First-principles data

Ca$_{5}$MnO$_{6}$ (C2/m), temperature: 300 by DFT-r2SCAN (remark: without scattering by spins) -> lattice contribution to the thermal conductivity at 300 K, maximized over direction (Boltzmann equation, r2SCAN functional) 4.88 W/mK, isotope-pure κ$_{ph}$ at T = 300 K, averaged over directions (BTE, r2SCAN) 4.80 W/mK, κ$_{lat}$ along the a axis at 300 K from the phonon Boltzmann equation in r2SCAN 4.87 W/mK, lattice thermal conductivity along the b axis at 300 K (BTE, r2SCAN) 4.74 W/mK, lattice thermal conductivity along the c axis at 300 K (BTE, r2SCAN) 4.74 W/mK
SnV$_{2}$O$_{7}$ (Pa-3) by DFT-HSE06 -> enthalpy of formation -2.19 eV per atom
Th$_{3}$UN$_{6}$ (R-3), gap: own, wavelength: 248, period: 100, width: 30, height: 150 by Meep, on r2SCAN -> 248 nm extinction ratio as a wire-grid polarizer 51.2 dB, wire-grid polarizer transmittance at 248 nm 41 %
Ti$_{4}$BN$_{2}$ (Cmcm) by DFT-r2SCAN -> mean atomic volume 11.0 Å3/atom
TlSrBr$_{3}$ (Cmcm) by HSE06 with spin-orbit coupling -> signed inversion gap at the HSE06 level (positive if normal, negative if inverted) 4.45 eV, bandgap calculated using HSE06 with SOC 4.25 eV, HSE06 topological band gap 0.00 eV
Fe5Co (Cmmm), (151) surface by DFT-r2SCAN -> work function 4.44 eV
hafnium tungstate (C2/c) by DFT-HSE06 -> calculated E$_{g}$ 5.02 eV
Pd$_{2}$Al$_{13}$ (P-1) by r2SCAN, from the optical spectrum -> Drude plasma energy ħω_p 6.65 eV
ZrGe2O6 (Pbcn) by DFT-r2SCAN -> high-frequency relative permittivity 4.46, lowest optical phonon frequency at Γ 100 cm-1, frequency of the highest optical mode at the Γ point (LO–TO splitting included) 830 cm-1, average frequency ω$_{avg}$ of the polar lattice vibrations 289 cm-1
Mg3Pd (P63/mmc), (0001) surface by DFT-r2SCAN -> work function 3.33 eV
SrCu$_{2}$O$_{3}$ (Cmmm) by DFT-r2SCAN -> modulus of rigidity 52 GPa, modulus of elasticity 135 GPa
PdSeS (P212121) by HSE06, on the structure from r2SCAN+rVV10, of the electrons alone, at long wavelengths -> Δn (HSE06) 1.103, HSE06 refractive index 3.242
AgCuZnSiTe$_{4}$ (I-4) by r2SCAN's bands fitted to HSE06's (with spin-orbit coupling) -> HSE06+SOC band gap of the bands used 0.79 eV
ordered In$_{0.5}$Al$_{0.5}$Sb(112) surface (P-4m2) by r2SCAN+rVV10 -> surface energy γ 0.64 J/m²
epsilon-zinc dihydroxide by DFT-HSE06 -> calculated E$_{g}$ 4.91 eV
RbInTe$_{2}$ (I4/mcm) by Boltzmann equation in r2SCAN -> relative coherence contribution to the lattice thermal conductivity at 300 K (BTE, r2SCAN) 5.88 %, r2SCAN Boltzmann-transport lattice thermal conductivity anisotropy (highest/lowest direction) at 300 K 3.02, lattice thermal conductivity along the least conductive direction at 300 K (BTE, r2SCAN) 0.69 W/mK, r2SCAN Boltzmann-equation mean phonon linewidth relative to frequency at 300 K 2.44 %, average lattice thermal conductivity at 300 K from the Boltzmann transport equation with r2SCAN 1.16 W/mK
Mg3FeAl3Ge2 (P-62m) by Meep, on r2SCAN -> 248 nm extinction ratio as a wire-grid polarizer 25.3 dB, wire-grid polarizer transmittance at 248 nm 60 %
platinous oxide(110) surface (P4$_{2}$/mmc) by DFT-r2SCAN -> surface energy γ 1.39 J/m²
VAl(101) surface (P4/mmm) by DFT-r2SCAN -> work function 4.59 eV
Li5Mg2Ag5 (C2/m), (310) surface by DFT-r2SCAN -> surface energy γ 0.77 J/m²
CaLa$_{2}$Cu$_{6}$(0001) surface (P6/mmm) by DFT-r2SCAN -> surface energy γ 1.08 J/m²
ordered Mg$_{0.6}$Hg$_{0.4}$Se (Imm2) by TASK -> calculated TASK band gap indirectness (E$_{dir}$ − E$_{g}$) 0.00 eV
Sc$_{2}$GeP (Cmcm) by DFT-HSE06 -> enthalpy of formation -1.27 eV per atom
Sc2ZnS (Cmcm) by DFT-r2SCAN -> r2SCAN Fermi-surface spread of the superconducting gap Δ$_{k}$, including any spin-orbit correction 89 %, clean-limit London penetration depth (r2SCAN, with any spin-orbit correction) 70 nm, clean-limit coherence length (r2SCAN, with any SOC correction) 442 nm, λ⟨ω²⟩ (r2SCAN, with any SOC correction) 166 meV², logarithmically averaged phonon energy ħω_log 14.2 meV
Si$_{2}$Te (Cmcm) by r2SCAN+rVV10 -> mean atomic volume 25.9 Å3/atom
Cu$_{2}$PSe$_{3}$ (Imm2) by DFT-r2SCAN -> mean atomic volume 20.5 Å3/atom
ZnBe3Se4 (R3m) by DFT-r2SCAN -> bulk modulus B$_{0}$ 75 GPa
Y$_{5}$Au$_{2}$ (C2/c) by DFT-r2SCAN -> v$_{F}$ (rms) 1.74 10⁵ m/s, a-axis plasma energy ħω_p 1.36 eV, plasma frequency along the b axis 1.08 eV, plasma frequency ω$_{p}$ along c 1.83 eV
Y$_{2}$CuAl$_{3}$ (R-3m) by DFT-r2SCAN -> bulk modulus B$_{0}$ 86 GPa
pseudobrookite cobalt dititanate by r2SCAN+U -> ω$_{max}$(Γ) without LO-TO splitting 776 cm-1
C14 ScRu$_{2}$ by DFT-r2SCAN -> r2SCAN Fermi-surface spread of the superconducting gap Δ$_{k}$, including any spin-orbit correction 57 %, clean-limit London penetration depth (r2SCAN, with any spin-orbit correction) 65 nm, clean-limit coherence length (r2SCAN, with any SOC correction) 27 nm, λ⟨ω²⟩ (r2SCAN, with any SOC correction) 270 meV², logarithmically averaged phonon energy ħω_log 15.7 meV
SrPd2Cd9 (I41/amd) by DFT-r2SCAN -> mean atomic volume 21.6 Å3/atom